ScCdZnCuS4 (#82)
functional: SCAN
remark: doubtful: it includes the strain energy of another functional's geometry
ΔH_mix relative to CuZn2ScS4 (I-42m) and CuCd2ScS4 (I-42m): 0.318 meV per atom